Simulation summary

monoclinic Na2Fe(CO3)(PO4) (P2_1/m) by r²SCAN+U => O 2p electron count per atom (filled states) 5.0, occupied O 2p band centre relative to the VBM -3.21 eV
monoclinic InZr5S8 (C2/m) by DFT (r2SCAN) => In 5s electron count per atom (filled states) 1.8, occupied In 5s band centre relative to EF -4.39 eV, In 5p electron count per atom (filled states) 0.8, Zr 4d electron count per atom (filled states) 2.9, S 3p electron count per atom (filled states) 4.6, occupied S 3p band centre relative to EF -4.28 eV
cubic LaYIrPd (F-43m) by DFT (r2SCAN) => E_f -0.8 eV/atom
cubic CuMn5S8 (F-43m) by DFT (r2SCAN) => Re(ε) at 633 nm 5.5, optical dielectric constant (imaginary part, 633 nm) 9.3